Computed values

DFT-HSE06 predicts that the (10-11) Rh2Ni3 surface (R-3m) (6.7-Å-thick slab) has a computed bandgap of 0.0 eV.
rev-vdW-DF2 predicts that Mo3TeSSe4 (Cm) (remark: doubtful) has an electron effective mass of 0.60 mₑ.
PET-OMat-S (machine-learned potential) predicts that ScMnRuSi2 (I-4m2) has a mean atomic volume of 15 A^3/atom.
HSE06+D3 gives a 2D slab of ordered Hf0.5Ti0.5SSe (Pm) (2-layer) an electron affinity (EA) of 5.4 eV.
DFT-HSE06 gives Cu3NiV4O14 (P1) a reciprocal of the direction-averaged inverse hole effective mass of 1.976 mₑ, a largest local magnetic moment (spin contribution) of 1.737 Bohr magnetons and a ΔH_mix relative to Cu2V2O7 (C2/c) and Ni2V2O7 (C2/c) of 1.167 meV per atom.
DFT-HSE06 predicts that Cl substituting for Se in Pb8SSe3Te4 (R-3m) (1 in 6) has a computed largest energy gap near the Fermi level of 0.787 eV and a computed electronic gap between occupied and empty levels of 0.000 eV.
DFT-HSE06 predicts that the (010) surface of AuAsTe (Pnma) (9.0 Å film) has a computed bandgap of 0.2 eV.
PET-OMat-S (machine-learned potential) gives the (001) surface of YCo4Sn2Ge4 (I-42m) (12.5 Å film) a γ_surf of 1.1 J/m^2.